{"formula": "(101) face of α-cristobalite (SiO2) bearing 4.9 single silanols (≡Si–OH) per square nanometre", "case": "reaction O-SiH3* + H → O-SiH2* + H2 (hydrogen abstraction by a radical; following O-H* + SiH3(NiPr2) → O-SiH3* + HNiPr2; the grafted Si is bonded to one O of the surface), 1.63 nm² supercell", "xc": "r2SCAN+rVV10", "position of the slab's highest filled level on the vacuum scale prior to the reaction step [eV]": -8.12, "lowest unoccupied orbital energy of the unreacted slab on the vacuum scale [eV]": -1.52, "Δμ_z per cell at the TS relative to the surface before reaction (z along the outward normal) [e Å]": 0.02}
{"formula": "β-Si3N4(0001) surface terminated with 6.0 F and 6.0 NH per nm²", "case": "1.50 nm² surface cell", "xc": "HSE06-D3(BJ)//r2SCAN+rVV10", "remark": "one edge is a state of the slab's back", "E_v of the slab relative to E_vac [eV]": -6.92, "lowest unoccupied state of the slab, referenced to the vacuum level [eV]": -1.87}
{"formula": "a-Al2O3 with an OH site density of 7.2 sites/nm²", "case": "full inhibitor layer of pinacolborane (bound by HBpin + H* → BC6H12O2* + H2), supercell area 1.11 nm², surface density 2.7 molecules per nm²", "xc": "r2SCAN+rVV10", "remark": "one patch of a glass that a learned potential made; the slab has a lower form", "slab highest occupied molecular orbital (HOMO) energy, E − E_vac [eV]": -6.04, "vacuum-referenced conduction band minimum (CBM) of the slab [eV]": -1.43}
{"formula": "hydroxylated monoclinic ZrO2(-111), with 2.3 terminal OH, 2.3 bridging OH and 2.3 H2O per nm²", "case": "etch step *Zr + *OH + HCl(g) → *Zr-Cl + H2O(g) (HCl turning OH into H2O), 1.33 nm² surface cell", "xc": "r2SCAN+rVV10", "vacuum-referenced highest occupied eigenvalue of the slab prior to the step [eV]": -6.65, "slab conduction band minimum (CBM) including surface states, relative to vacuum, before reaction [eV]": -2.17, "highest occupied orbital energy ε_HOMO of the slab relative to E_vac (post-step, any volatile product removed) [eV]": -6.84, "lowest unoccupied energy level of the slab relative to vacuum after the reaction step and removal of any gaseous product [eV]": -2.40}
{"formula": "Si(100)-(2×1), with one H on each dimer atom, after replacing 3.4 H per nm² by Cl", "case": "1.18 nm² cell", "xc": "r2SCAN+rVV10", "remark": "this method missed its lab check on level shifts", "E_v of the slab relative to E_vac [eV]": -5.89, "lowest unoccupied state of the slab, referenced to the vacuum level [eV]": -4.50}
{"formula": "bare anatase TiO2(101) slab", "case": "etch step ClF3(g) → ClF2 (on 1 O) + F (on 1 Ti) (ClF3 breaking its Cl-F bond), 1.16 nm² surface cell", "xc": "r2SCAN+rVV10", "vacuum-referenced highest occupied eigenvalue of the slab prior to the step [eV]": -7.85, "slab conduction band minimum (CBM) including surface states, relative to vacuum, before reaction [eV]": -4.97, "change in outward dipole moment per cell from the initial surface to the adsorbed products [e Å]": -0.33}
{"formula": "clean GaP(110) surface", "case": "reaction Si (adatom) + Ga (top layer) → Si (top layer) + Ga (adatom) (incorporation of an adatom), 1.25 nm² supercell", "xc": "r2SCAN+rVV10", "remark": "its k-points omit Γ, so the gap may be too wide", "highest occupied level of the slab (with Si as an adatom, relative to vacuum) [eV]": -5.47, "lowest unoccupied level of the slab (with Si as an adatom, relative to vacuum) [eV]": -4.24, "highest occupied level of the slab (with Si in the top layer, and the Ga atom that it displaced as an adatom nearby, relative to vacuum) [eV]": -5.37, "lowest unoccupied level of the slab (with Si in the top layer, and the Ga atom that it displaced as an adatom nearby, relative to vacuum) [eV]": -3.68}
{"formula": "hydroxylated β-Ga2O3(010), with 5.8 terminal OH and 5.8 bridging OH per nm²", "case": "etch step *Ga + *OH + HCl(g) → *Ga-Cl + H2O(g) (HCl turning OH into H2O), 1.37 nm² surface cell", "xc": "r2SCAN+rVV10", "vacuum-referenced highest occupied eigenvalue of the slab prior to the step [eV]": -6.92, "slab conduction band minimum (CBM) including surface states, relative to vacuum, before reaction [eV]": -3.52, "highest occupied orbital energy ε_HOMO of the slab relative to E_vac (post-step, any volatile product removed) [eV]": -7.42, "lowest unoccupied energy level of the slab relative to vacuum after the reaction step and removal of any gaseous product [eV]": -4.09}
{"formula": "(100)-oriented Si0.5Ge0.5 with a 2×1 surface whose dimer atoms each carry one H", "case": "etch step (*Si)SiH3 + *Ge-H → *Si + *Ge + SiH4(g) (SiH4 leaving, with a neighbour's H; once the site has reacted with 2 H2), before its 2.35 Å bond breaks, the reacting Si has bonded neighbors H at 1.48, 1.48, 1.49 Å and Si at 2.35 Å, simulation cell area 1.22 nm²", "xc": "r2SCAN+rVV10", "remark": "its k-points omit Γ, so the gap may be too wide; may include the relief of strain in an etched pit; one random arrangement of the alloy", "highest occupied orbital energy ε_HOMO of the slab relative to E_vac (post-step, any volatile product removed) [eV]": -5.17, "lowest unoccupied energy level of the slab relative to vacuum after the reaction step and removal of any gaseous product [eV]": -4.49}
{"formula": "amorphous ZrF4", "case": "1.39 nm² cell", "xc": "r2SCAN+rVV10", "remark": "one site of one small amorphous model", "E_v of the slab relative to E_vac [eV]": -10.66, "lowest unoccupied state of the slab, referenced to the vacuum level [eV]": -5.09}
{"formula": "fluorinated bixbyite In2O3(111), with 3.4 bridging F per nm²", "case": "1.78 nm² surface cell", "xc": "HSE06//r2SCAN+rVV10", "E_v of the slab relative to E_vac [eV]": -7.94, "lowest unoccupied state of the slab, referenced to the vacuum level [eV]": -5.20}
{"formula": "Cl-substituted monolayer MoS2 with 5.7 S atoms per nm² replaced", "case": "1.40 nm² surface cell", "xc": "r2SCAN+rVV10", "remark": "a rebuilt layer, which a real surface needn't reach", "E_v of the slab relative to E_vac [eV]": -5.35, "lowest unoccupied state of the slab, referenced to the vacuum level [eV]": -5.05}
{"formula": "HCl-covered hydroxylated monoclinic HfO2(-111) (terminal OH 2.3 nm⁻², bridging OH 2.3 nm⁻², HCl 4.6 nm⁻²)", "case": "1.31 nm² surface cell", "xc": "r2SCAN+rVV10", "E_v of the slab relative to E_vac [eV]": -7.81, "lowest unoccupied state of the slab, referenced to the vacuum level [eV]": -3.34}
{"formula": "H-covered AlN(0001)-2×2 with N adatoms", "case": "neutral In atom on Al's site, 1.00 nm² supercell", "xc": "r2SCAN+rVV10", "remark": "its k-points omit Γ, so the gap may be too wide", "highest occupied level of the slab (with In in the top atomic layer (a covered site), relative to vacuum) [eV]": -6.16, "lowest unoccupied level of the slab (with In in the top atomic layer (a covered site), relative to vacuum) [eV]": -1.98, "highest occupied level of the slab (with In in the top atomic layer (a site that bears an adatom), relative to vacuum) [eV]": -6.03, "lowest unoccupied level of the slab (with In in the top atomic layer (a site that bears an adatom), relative to vacuum) [eV]": -2.54}
{"formula": "Cl/GaAs(110) with 13.3 Cl atoms nm⁻² adsorbed on the originally clean surface", "case": "1.35 nm² surface cell", "xc": "r2SCAN+rVV10", "remark": "a rebuilt layer, which a real surface needn't reach; this method missed its lab check on level shifts", "E_v of the slab relative to E_vac [eV]": -7.19, "lowest unoccupied state of the slab, referenced to the vacuum level [eV]": -5.90}
{"formula": "amorphous WO3 with an OH density of 4.1 nm⁻², as a model of native W oxide", "case": "inhibitor layer of acetic acid (bound by AcOH + OH* → C2H3O2* + H2O), supercell area 1.46 nm², surface density 0.7 molecules per nm²", "xc": "r2SCAN+rVV10", "remark": "one patch of a glass that a learned potential made", "slab highest occupied molecular orbital (HOMO) energy, E − E_vac [eV]": -7.61, "vacuum-referenced conduction band minimum (CBM) of the slab [eV]": -5.08}
{"formula": "amorphous InGaZnO4 with 6.9 OH per nm²", "case": "inhibitor layer of (dimethylamino)trimethylsilane (bound by SiMe3(NMe2) + H* → SiC3H9* + C2H7N), 1.16 nm² cell, 0.9 molecules per nm²", "xc": "r2SCAN+rVV10", "remark": "one patch of a glass that a learned potential made; the slab has a lower form", "slab highest occupied molecular orbital (HOMO) energy, E − E_vac [eV]": -5.90, "vacuum-referenced conduction band minimum (CBM) of the slab [eV]": -4.04}
{"formula": "4H-SiC(000-1), with one H on each top C atom", "case": "etch step (*Si)3CH + HF(g) → (*Si)2CH2 + *SiF (HF breaking the C-Si back bond), 0.98 nm² cell", "xc": "r2SCAN+rVV10", "remark": "on the hexagonally stacked one of this polytype's two terraces", "vacuum-referenced highest occupied eigenvalue of the slab prior to the step [eV]": -4.09, "slab conduction band minimum (CBM) including surface states, relative to vacuum, before reaction [eV]": -1.16}
{"formula": "hexacoordinate site on the (100) face of ScF3", "case": "1.62 nm² surface cell", "xc": "HSE06-D3(BJ)//r2SCAN+rVV10", "E_v of the slab relative to E_vac [eV]": -11.18, "lowest unoccupied state of the slab, referenced to the vacuum level [eV]": -3.52}
{"formula": "a-Si2N2O with coverages of 1.7 nm⁻² for NH2, 3.4 nm⁻² for OH and 3.4 nm⁻² for NH", "case": "etch step (*NH)2(*O)Si(OH) + H2O(g) → (*NH)(*O)Si(OH)2 + *NH2 (H2O breaking the Si-N back bond), at the silicon atom that originally has 1.62 and 1.66 Å Si-O bonds and 1.70 and 1.73 Å Si-N bonds, losing the 1.73 Å bond, 1.18 nm² per cell", "xc": "r2SCAN+rVV10", "remark": "one patch of a glass that a learned potential made; one site of one small amorphous model; the surface is metastable, as it has a lower form", "vacuum-referenced highest occupied eigenvalue of the slab prior to the step [eV]": -5.58, "slab conduction band minimum (CBM) including surface states, relative to vacuum, before reaction [eV]": -1.15}
{"formula": "(100) face of MgO with no preadsorbed species", "case": "etch step Cl2(g) → Cl (on 1 Mg) + Cl (on 1 O) (Cl2 breaking its Cl-Cl bond), 1.41 nm² surface cell", "xc": "r2SCAN+rVV10", "vacuum-referenced highest occupied eigenvalue of the slab prior to the step [eV]": -5.46, "slab conduction band minimum (CBM) including surface states, relative to vacuum, before reaction [eV]": -1.39, "transition-state shift in the cell's outward dipole moment, referenced to the surface before the step [e Å]": -0.80}
{"formula": "clean GaP(110) surface", "case": "reaction Ga(CH3)3(g) → Ga(CH3)2* + CH3* (dissociative adsorption; Ga(CH3)2 goes to the P atom and CH3 to the Ga atom) at two bonded surface atoms (bare Ga and bare P), 1.25 nm² supercell", "xc": "r2SCAN+rVV10", "remark": "its k-points omit Γ, so the gap may be too wide", "position of the slab's highest filled level on the vacuum scale prior to the reaction step [eV]": -5.79, "lowest unoccupied orbital energy of the unreacted slab on the vacuum scale [eV]": -3.92}